GaSn3 (Fm-3m, No. 225), P = 3 GPa by TPSS (remark: doubtful) => mean Fermi velocity 11.31 10⁵ m/s
NTa (P63/mmc, No. 194) by r2SCAN meta-GGA (remark: doubtful) => mean Fermi velocity 5.180 10⁵ m/s